Computed values

Task: estimate the r²SCAN+rVV10 shifted to the HSE06 gap result for Cl6KLiSe (space group P312, #149).
Answer: refractive index perpendicular to the c axis at 589 nm 2.16 and RI at 589 nm (along c) 2.12

As measured, Na2O9Si2Ti2 (Pbcn) has a refractive index of 2.01 (ramsayite, at 589 nm, single listed index).
Q: What does r²SCAN shifted to the HSE06 gap give for lorenzenite (Na2O9Si2Ti2)?
A: The refractive index along the a axis at 589 nm is 1.92, the refractive index n along [010] at λ = 589 nm is 1.94 and the RI at 589 nm (along c) is 1.87.

Task: estimate the r²SCAN+U+rVV10 shifted to the HSE06 gap result for Cl6HgMnPb (space group P-31c, #163).
Answer: refractive index perpendicular to the c axis at 589 nm 2.06 and RI at 589 nm (along c) 2.04

Q: What does r²SCAN+U+rVV10 shifted to the HSE06 gap give for Br6CoCsY (space group C2, #5)?
A: The RI at 589 nm (along c) is 1.77, the index of refraction at 589 nm for light polarized almost perpendicular to the ac-plane is 1.79 and the refractive index at 589 nm in a direction 3° from the a axis is 1.79.

Q: What does r²SCAN shifted to the HSE06 gap give for α-CdCrO4?
A: The refractive index along the a axis at 589 nm is 2.21, the refractive index n along [010] at λ = 589 nm is 2.18 and the RI at 589 nm (along c) is 2.19.

Task: estimate the r²SCAN shifted to the HSE06 gap result for CuGaLaO5Sr (space group Cm, #8).
Answer: refractive index n along [010] at λ = 589 nm 1.91, RI at 589 nm (along c) 2.15 and RI (589 nm, ⊥ bc plane) 2.19

Task: estimate the r²SCAN+U+rVV10 shifted to the HSE06 gap result for Cl6NiSbTl (space group P312, #149).
Answer: refractive index perpendicular to the c axis at 589 nm 2.08 and RI at 589 nm (along c) 2.06

Task: estimate the r²SCAN+U shifted to the HSE06 gap result for As2FeO8Sc (space group I-4m2, #119).
Answer: refractive index perpendicular to the c axis at 589 nm 2.00 and RI at 589 nm (along c) 2.14

Task: estimate the r²SCAN+rVV10 shifted to the HSE06 gap result for As2Ba6SSe (space group P2_1/c, #14).
Answer: refractive index at 589 nm in a direction 3° from the a axis 3.14, refractive index n along [010] at λ = 589 nm 3.13 and refractive index n for 589 nm light polarised almost normal to the a–b plane 3.19

Task: estimate the r²SCAN shifted to the HSE06 gap + SOC result for AlGaTe4Zn (space group I-4, #82).
Answer: refractive index perpendicular to the c axis at 589 nm 3.24 and RI at 589 nm (along c) 3.32

Task: estimate the r²SCAN shifted to the HSE06 gap result for Li2SSe2Zr (space group Immm, #71).
Answer: refractive index along the a axis at 589 nm 3.88, refractive index n along [010] at λ = 589 nm 3.33 and RI at 589 nm (along c) 3.11

Task: estimate the r²SCAN shifted to the HSE06 gap result for Fr3(SO4)2 (space group C2/m).
Answer: RI at 589 nm (18° from the c axis) 1.43, refractive index n along [010] at λ = 589 nm 1.64 and refractive index at 589 nm in a direction 45° from the a axis 1.71